Simulation summary

We ran DFT (LDA) on InGa2Al2As5 (Cm, No. 8) (remark: doubtful: it includes the strain energy of another functional's geometry) and found that its mixing enthalpy with respect to C2/m In3Al2As5 and C2/m Ga3Al2As5 is 6.014 meV per atom.